Task: estimate the hybrid DFT (HSE06) result for CePaSi2O8 (I-4m2).
Answer: computed least direct gap 1.26 eV